Calculated properties

crystal	space group	case	functional	result
Heusler AlMnPd2	Fm-3m	(110) slab	learned potential, on a structure that it relaxed and DFT didn't	OH adsorption energy E_ads by machine-learned force field (MLFF-optimised geometry, not re-optimised with DFT) -0.77 eV; CO adsorption energy E_ads by machine-learned force field (MLFF-optimised geometry, not re-optimised with DFT) -0.67 eV; E_ads(OH) − E_ads(CO) (MLIP energies, MLIP-relaxed geometry, no DFT relaxation) -0.10 eV
Nb3Ni2Si	Fd-3m	(111) surface	learned potential, on a structure that it relaxed and DFT didn't	OH adsorption energy E_ads by machine-learned force field (MLFF-optimised geometry, not re-optimised with DFT) -2.18 eV